At the BEEF-vdW level, LuGaTe₃ [No. 36] shows a V/N of 36.0 A^3/atom.
At the PET-OMAD-S (machine-learned potential) level, YScO3 [R3c] shows a bulk modulus B0 of 150 GPa.
According to EAM (force field), hcp ruthenium [No. 194] ([0001] axis strained uniaxially by +1.5%) has a lowest zone-centre optic mode frequency (negative when imaginary) of 181.6 1/cm.
At the PBEsol level, HfPtGe₂ [No. 129] (at the lattice parameters of HfCoGe₂) (remark: without LO-TO splitting) shows a highest Γ-point phonon frequency of 251 1/cm.